AgPt6Mg [Fm-3m] by SG4 → B0 230 GPa